| compound | case | theory | remark | log10 of the rate constant of molecular desorption in s⁻¹ (150 °C) |
|---|---|---|---|---|
| amorphous SiO₂ with 4.1 OH/nm² | tetrakis(dimethylamido)hafnium adsorbed on a full inhibitor layer of bis(dimethylamino)dimethylsilane (bound by SiMe2(NMe2)2 + H* → SiC4H12N* + C2H7N; 2.1 per nm²), surface cell area 1.45 nm² | transition-state theory on rev-vdW-DF2//r²SCAN+rVV10 | not checked against measurements; one patch of a glass that a learned potential made; the slab has a lower form; with estimated vibrations | 12.9 |